Calculated properties

1. Y2RuNi in P4/mmm, Lu substituting for Y, 1 in 16: hybrid DFT (HSE06) density of states within about 0.4 eV of the Fermi level 0.331 states/eV per atom
2. Ba2LuIrO6 in Fm-3m: DFT-PBEsol density of states within about 0.4 eV of the Fermi level 0.408 states/eV per atom, spin polarisation near the Fermi level -32.41 %, largest spin moment on one atom 0.900 μB